Computed values

FrLiHgSe2(100) [I-4m2, No. 119], 6.6 Å thick layer; TASK; ionization energy 4.41 eV
BaSbO2Cl(100) [Cmcm, No. 63], 11.6 Å thick layer; sX-LDA; ionization energy 5.75 eV
potassium trifluorostannate(II) [R-3, No. 148], (10-11) surface plane, 5.3 Å thick layer; HISS; ionization energy 6.34 eV
ordered CdS0.5Se0.5(100) [Pmmn, No. 59], 9.7 Å thick layer; HISS; ionization energy 5.52 eV
RuSbAs(010) [P21/c, No. 14], 16.1 Å thick layer; HSEsol; ionization energy 5.22 eV
Rb2AgTaS4(010) [Fddd, No. 70], 16.9 Å thick layer; DFT (LDA); ionization energy 4.81 eV
BaSe3 [Cmcm], (001) surface, 14.6 Å film; r2SCAN+D4; ionization energy 4.50 eV
MgCd2S3(10-10) [P-3m1, No. 164], 13.1 Å thick layer; DFT-PBEsol; ionization energy 6.29 eV
potassium dichloroiodate(11-20) [P63/mmc, No. 194], 10.0 Å thick layer; DFT (LDA); ionization energy 5.83 eV
LaAuS2(010) [C2/m, No. 12], 6.9 Å thick layer; DFT-r2SCAN; ionization energy 4.92 eV
tetragonal zircon bismuth vanadate(100) [I41/amd, No. 141], 3.7 Å thick layer; DFT-PBEsol; ionization energy 7.41 eV
Pb3S2I2, (110) surface slab, approximately 12 Å thick, indexed in the unit cell of the ordered structure; DFT-HSE06; ionization energy 5.75 eV
Ba2ZnSn [P21/m], (010) surface, 7.2 Å film; HISS; ionization energy 2.84 eV
Cd2ZnS2Te(11-20) [P3m1, No. 156], 6.2 Å thick layer; r2SCAN+D3(BJ); ionization energy 5.75 eV
Li2TeI6, Se_Te in a sheet, substituted fraction x = 1/7; DFT-PBEsol; ionization energy 6.39 eV
K2CaBr4, (100) surface slab, approximately 12 Å thick, indexed in the unit cell of the ordered structure; DFT-r2SCAN; ionization energy 6.43 eV